{"formula": "CuNiSbS₄", "sg": "Imma, #74", "xc": "r2SCAN", "bulk over shear modulus": 1.94, "longitudinal sound speed [km/s]": 5.50, "transverse sound speed [km/s]": 3.04, "mean sound speed [km/s]": 3.39, "Debye temperature [K]": 381, "minimum lattice thermal conductivity [W/(m K)]": 0.92}
{"formula": "BaPtAuAl₅", "sg": "Imm2, #44", "xc": "r2SCAN", "remark": "metallic, and in good metals electrons carry most of the heat", "bulk over shear modulus": 1.47, "longitudinal sound speed [km/s]": 4.74, "transverse sound speed [km/s]": 2.83, "mean sound speed [km/s]": 3.13, "Debye temperature [K]": 343, "minimum lattice thermal conductivity [W/(m K)]": 0.78}
{"formula": "Ca3Au2Ga4", "sg": "C2/m", "xc": "r2SCAN", "remark": "metallic, and in good metals electrons carry most of the heat", "bulk over shear modulus": 1.71, "longitudinal sound speed [km/s]": 3.97, "transverse sound speed [km/s]": 2.28, "mean sound speed [km/s]": 2.53, "Debye temperature [K]": 271, "minimum lattice thermal conductivity [W/(m K)]": 0.61}
{"formula": "BaSnOS", "sg": "Pbcm, #57", "xc": "r²SCAN+rVV10", "bulk over shear modulus": 2.32, "longitudinal sound speed [km/s]": 3.03, "transverse sound speed [km/s]": 1.59, "mean sound speed [km/s]": 1.78, "Debye temperature [K]": 179, "minimum lattice thermal conductivity [W/(m K)]": 0.40}
{"formula": "Ba₂Sc₂Mg₁₅", "sg": "R3̄m, #166", "xc": "r2SCAN", "remark": "metallic, and in good metals electrons carry most of the heat", "bulk over shear modulus": 1.53, "longitudinal sound speed [km/s]": 5.10, "transverse sound speed [km/s]": 3.01, "mean sound speed [km/s]": 3.34, "Debye temperature [K]": 331, "minimum lattice thermal conductivity [W/(m K)]": 0.69}
{"formula": "Pt₇In₃", "sg": "C2/m, #12", "xc": "r2SCAN", "remark": "metallic, and in good metals electrons carry most of the heat", "bulk over shear modulus": 3.80, "longitudinal sound speed [km/s]": 3.99, "transverse sound speed [km/s]": 1.76, "mean sound speed [km/s]": 1.99, "Debye temperature [K]": 232, "minimum lattice thermal conductivity [W/(m K)]": 0.65}
{"formula": "CaCu3Ga4", "sg": "P4/mmm", "xc": "r2SCAN", "remark": "metallic, and in good metals electrons carry most of the heat", "bulk over shear modulus": 2.50, "longitudinal sound speed [km/s]": 4.50, "transverse sound speed [km/s]": 2.30, "mean sound speed [km/s]": 2.57, "Debye temperature [K]": 299, "minimum lattice thermal conductivity [W/(m K)]": 0.77}
{"formula": "CrV(P2O7)2", "sg": "P1", "xc": "r²SCAN+U", "bulk over shear modulus": 1.59, "longitudinal sound speed [km/s]": 6.69, "transverse sound speed [km/s]": 3.91, "mean sound speed [km/s]": 4.34, "Debye temperature [K]": 555, "minimum lattice thermal conductivity [W/(m K)]": 1.5}
{"formula": "Y₆CoSb₂", "sg": "P6̄2m, #189", "xc": "r²SCAN+rVV10", "remark": "metallic, and in good metals electrons carry most of the heat", "bulk over shear modulus": 2.01, "longitudinal sound speed [km/s]": 4.32, "transverse sound speed [km/s]": 2.36, "mean sound speed [km/s]": 2.63, "Debye temperature [K]": 262, "minimum lattice thermal conductivity [W/(m K)]": 0.56}
{"formula": "BiAlO₃", "sg": "R3m, #160", "xc": "r2SCAN", "bulk over shear modulus": 1.99, "longitudinal sound speed [km/s]": 5.11, "transverse sound speed [km/s]": 2.80, "mean sound speed [km/s]": 3.13, "Debye temperature [K]": 416, "minimum lattice thermal conductivity [W/(m K)]": 1.2}
{"formula": "Ir₂In₂Ga", "sg": "Immm, #71", "xc": "r2SCAN", "remark": "metallic, and in good metals electrons carry most of the heat", "bulk over shear modulus": 2.51, "longitudinal sound speed [km/s]": 4.37, "transverse sound speed [km/s]": 2.23, "mean sound speed [km/s]": 2.50, "Debye temperature [K]": 284, "minimum lattice thermal conductivity [W/(m K)]": 0.72}
{"formula": "Sr₃Au₈", "sg": "Immm, #71", "xc": "r2SCAN", "remark": "metallic, and in good metals electrons carry most of the heat", "bulk over shear modulus": 4.21, "longitudinal sound speed [km/s]": 2.72, "transverse sound speed [km/s]": 1.16, "mean sound speed [km/s]": 1.31, "Debye temperature [K]": 134, "minimum lattice thermal conductivity [W/(m K)]": 0.33}